First-principles data

We ran PBEsol on W in #223 (A15 structure, in shear on (001) along [110], other stresses relaxed) (remark: the same calculation in r2SCAN missed its lab check; in r2SCAN an instability sets in before the peak) and found that its ideal shear strength (first peak of the true stress) is 23.2 GPa.

We ran r2SCAN with a full core hole on an O atom (neighbours Ga at 1.83 Å (which has 4 O), Zn at 1.95 Å (4 O), Zn at 1.95 Å (4 O)) in non-crystalline In–Ga–Zn oxide with [In]:[Ga]:[Zn] = 1:3:2 (defect-free, quenched sample 5, 1 eV broadening, energy scale calibrated to ZnO's measured peak) (remark: not checked against measurements; a learned potential made the glass) and found that its peak cross-section of the O K-edge absorption (1st of 3 peaks) is 0.99 Mb, its peak cross-section of the O K-edge absorption (2nd of 3 peaks) is 0.94 Mb and its peak cross-section of the O K-edge absorption (3rd of 3 peaks) is 0.51 Mb.

When O_{F}–F_{i} in cubic CaF2 (in its lowest form at each charge) is calculated with r²SCAN (remark: the supercell may bias an open shell's anisotropy; not checked against measurements), the slope of the formation energy with tensile biaxial strain in the (001) plane (charge -1, Fermi level at the valence band top) is -81 meV/%, the slope of the formation energy with tensile strain under uniaxial stress along [110] (charge -1, Fermi level at the valence band top, minimum over orientations) is -30 meV/% and the slope of the formation energy with tensile strain under uniaxial stress along [110] (charge -1, Fermi level at the valence band top, maximum over orientations) is -13 meV/%.

We ran r2SCAN+rVV10//rev-vdW-DF2 on the reaction NH* + O* → OH* + N* on Al/Ru-terminated RuAl(110) (remark: not checked against measurements; the slab's lower magnetic state isn't used) and found that its reaction energy (each species adsorbed separately) is 0.56 eV.